Computed values

Crystal, Symmetry, System, Theory, Remark, Static permittivity, experimental value
CuSn2GaO4, C2/m, -, PBEsol, doubtful, 22.1, -
La2LuAlO6, P21/c, -, PBEsol, -, 26.0, -
tetragonal KN3, I4/mcm, "-3% uniaxial strain along [100], other dimensions held", r2SCAN, -, 5.0, unstrained KN3 (I4/mcm): static permittivity = 6.9
Au2AsPO8, C2, -, PBEsol, -, 6.1, -
BaSiP2O8, C2/m, -, PBEsol, -, 8.8, -
Ba2CdO3, C2/c, on the lattice of Ba2ZnO3, PBEsol, -, 18.8, -
Ga2SeTe2, Imm2, "+3% biaxial strain in the (001) plane, other dimensions held", r2SCAN, -, 11.5, -
InGa2P3, Cmc21, "+2.4% biaxial strain in the (100) plane, other dimensions held", r2SCAN, doubtful, 12.4, -
NaMgAsO4, I-4, at 5 GPa, PBEsol, -, 5.0, -
In2GaAlSe4, C2, -, PBEsol, -, 26.3, -
YLuVAsO8, I-4m2, -, r2SCAN+D3(BJ)-ATM, -, 10.3, -
CsMg4P3, P4/mmm, -, r2SCAN, -, 11.9, -
CdMgZnSSe2, Cc, "+1.5% uniaxial strain along [010], other dimensions held", PBEsol, -, 9.2, -
chalcopyrite ZnGeP2, -, +0.5% biaxial strain in the (110) plane, PBEsol, doubtful, 14.0, "unstrained ZnGeP2 (chalcopyrite, I-42d): static permittivity = 11.48"
wurtz-stannite ZnAg2SiS4, -, -, r2SCAN+D3(BJ), -, 8.3, -
InGa2AlP4, I-4, -, r2SCAN+D4, -, 11.1, -
La3CuSnSe7, P63, -1.2% biaxial strain in the (0001) plane, r2SCAN, -, 16.5, -
Cs2Na2HgSb2, R-3m, -, PBEsol, doubtful, 9.4, -
SrNiTeO6, P312, +3.6% biaxial strain in the (0001) plane, r2SCAN, -, 10.9, -
TiPt2O6, P-31m, -, PBEsol, doubtful, 28.3, -
MgS, R3m, -, r2SCAN, -, 6.3, "MgS (rock salt, Fm-3m): static permittivity = 11"
Mg3V2O8, Cmce, +2.4% uniaxial strain along [001], r2SCAN, -, 9.2, "unstrained Mg3V2O8 (Cmce): static permittivity = 7.9 (ceramic, microwave frequency, sintered at 950 C)"
beta-Si3N4, -, -, PBEsol, -, 8.3, "static permittivity = 7.9 (β, ceramic, 298 K)"
Sr2ZrTiO6, C2/m, -1.6% biaxial strain in the (001) plane, r2SCAN, -, 57.0, -
BaSrMgAs2, Cmc21, at 0.5 GPa, r2SCAN, -, 14.9, -
CuScS2, I-42d, -, r2SCAN, -, 10.3, -
BaSrCdF6, Imm2, -, PBEsol, -, 9.7, -
CuScSiTe4, I-4, -, PBEsol, doubtful, 13.1, -
AlVO4, P2/c, -, PBEsol, -, 33.3, -
Rb2ZrCl6, R-3, -, PBEsol, -, 9.0, -
BeHgS2, R3m, -, PBEsol, doubtful, 14.1, -
K2SiGeH6, Pm, -, PBEsol, -, 7.6, -